| Compound | Space group | Method | Remark | Alloy formation enthalpy from the C2/m parent compounds Co2Ag3Al2 and Co2Cu3Al2 [meV atom⁻¹] |
|---|---|---|---|---|
| Co4CuAg5Al4 | P-1 | r²SCAN | doubtful: the cell and its end members may not have kept one structure | 36.81 |
| Co4Cu5AgAl4 | P-1 | r²SCAN | doubtful: the cell and its end members may not have kept one structure | 13.16 |